Sc$_{4}$FeRh$_{3}$(100) surface in I4/mmm, thickness t = 8.9 Å by HSE06 (remark: doubtful) => vacuum work function 4.1 eV
dicopper tin trisulfide, (010) surface slab, about 11 Å thick, orientation given in the ordered crystal's axes, with tellurium in place of the outermost sulfur by PBEsol => vacuum work function 4.1 eV
NiAgCu$_{2}$Al$_{6}$(11$\bar{2}$0) surface in P3m1, thickness t = 8.3 Å by PBEsol => vacuum work function 4.7 eV
LuPb$_{2}$(100) surface in I4/mmm, thickness t = 7.7 Å by HSE06 => vacuum work function 3.7 eV
Ti$_{3}$W$_{3}$Al$_{2}$(10$\bar{1}$0) surface in R32, thickness t = 4.1 Å by PBEsol => vacuum work function 3.9 eV
ZrInSn(001) surface in Cmcm, thickness t = 10.4 Å by PBEsol => vacuum work function 4.1 eV
La$_{5}$PSe$_{4}$(110) surface in I4/mmm, thickness t = 9.0 Å by HSE06 => vacuum work function 2.4 eV
La$_{3}$BiS$_{2}$(11$\bar{2}$0) surface in P$\bar{3}$m1, thickness t = 6.4 Å by r2SCAN => vacuum work function 2.8 eV